Simulation summary

Crystal	Symmetry	System	Theory	Result
La2Pt4CuSi3	P-4m2	-	r²SCAN	plasma energy 4.27 eV; Fermi-surface rms average of vF 5.85 ×10⁵ m/s; ρ0 × λ 16.3 ×10⁻¹⁶ Ω m²; ħω_p,min 2.52 eV; maximum plasma energy ħω_p 4.91 eV; ρ0λ along the best axis 12.1 ×10⁻¹⁶ Ω m²
LiTlSrF6	P312	-	r²SCAN	number of 6s electrons per thallium atom in filled states 0.6; occupied Tl 6s band centre relative to the VBM -4.26 eV; number of 6p electrons per thallium atom in filled states 0.5; occupied Tl 6p band centre relative to the VBM -2.20 eV; number of 2p electrons per fluorine atom in filled states 5.7; occupied F 2p band centre relative to the VBM -1.19 eV
V2Co2Pd	P4/mbm	-	r²SCAN	spectral reflectance R(λ) at 450 nm 64 %; spectral reflectance R(λ) at 550 nm 62 %; spectral reflectance R(λ) at 633 nm 59 %; spectral reflectance R(λ) at 650 nm 59 %
KTP-type KCr(PO4)F	-	-	r²SCAN+U	electron effective mass along [100] 2.8 m_0; me* along c 5.7 m_0; electron effective mass along b 39 m_0
YSeF (yttrium fluoroselenide)	Cmcm	-	HSE	theoretical energy gap 3.4 eV
Ba2Pd	I41/amd	-	r²SCAN	formation energy from the elements -0.4 eV per atom
Hf4C2SbAs	P-6m2	-	r²SCAN	interband contribution to ε2 at 3 eV 11; interband contribution to ε2 at 5 eV 11
YAu2Sn	P63/mmc	-	r²SCAN	avg. Bader vol. (Y) 15.6 Å3; avg. Bader vol. (Au) 24.8 Å3; avg. Bader vol. (Sn) 23.4 Å3
HgCd2O3	R-3m	-	r²SCAN	hole eff. mass (ab plane) 1.1 m_0; mh* along c 1.2 m_0
Y11Rh4In9	Cmmm	-	r²SCAN	number of 5p electrons per indium atom in filled states 2.3; centre of gravity of the occupied In 5p states with respect to the Fermi energy -2.11 eV
LiNbOsAl	F-43m	-	r²SCAN	theoretical energy gap 0.0 eV
YZr2Ga	Cmcm	-	r²SCAN	stiffness matrix element C44 40.1 GPa; stiffness matrix element C55 50.2 GPa; stiffness matrix element C66 41.4 GPa
Sr3TiRuO7	I4mm	Mössbauer hyperfine parameters of 99Ru	r²SCAN	Ru isomer shift δ (vs. Ru metal) -0.27 mm/s; eQV_zz(Ru) -0.29 mm/s; Vzz(Ru) -3.77 ×10²¹ V/m²; (Vxx − Vyy)/Vzz at the Ru site 0.00
Fe3Cu	Cmmm	-	r²SCAN	formation energy from the elements 0.1 eV per atom
V6AuGa	Pm-3	-	r²SCAN	V 3d projected DOS at the Fermi level (states/eV per V atom) 1.31; Au 5d projected DOS at the Fermi level (states/eV per Au atom) 0.24; Ga 4s projected DOS at the Fermi level (states/eV per Ga atom) 0.022; Ga 4p projected DOS at the Fermi level (states/eV per Ga atom) 0.24
Au2InSn	Pmmn	-	r²SCAN	average net Bader charge per Au atom -0.72 e; average net Bader charge per In atom 0.75 e; average net Bader charge per Sn atom 0.69 e